| compound | space group | case | theory | remark | Al 2p core-electron binding energy shift (ΔCEBE) relative to the pristine lattice [eV] |
|---|---|---|---|---|---|
| wurtzite AlN | P6₃mc, #186 | substitutional potassium on the aluminum site, charge -2, atom: Al with 4 N at 1.80 to 1.92 Å, 3.2 Å from the defect | HSE06 ΔSCF on r²SCAN geometries | such values missed their lab check, which had only other elements | -1.22 |